Computed values

Crystal  Symmetry  Method  Result
hexagonal Mg3Ni2PtIn3  P-62m  r²SCAN  mean atomic volume 17.3 Å3/atom
orthorhombic CuAg5Au2  Pbam  r²SCAN  Fermi-level DOS projected onto Cu 3d orbitals (per eV per Cu atom) 0.093; Fermi-level DOS projected onto Ag 4d orbitals (per eV per Ag atom) 0.038; Fermi-level DOS projected onto Au 5d orbitals (per eV per Au atom) 0.085